Simulation summary

LaGeNO2 [Imma] by BLYP -> electron band mass 0.99 m_0